Computed values

## copper, slab cut parallel to the (0001) plane, about 13 Å thick, with Ir for the outermost Cu
SCAN results
computed E_gap: 0.00 eV

## ordered CdS₀.₅Se₀.₅ (No. 156)
HSE06@PBE results
computed E_gap: 1.61 eV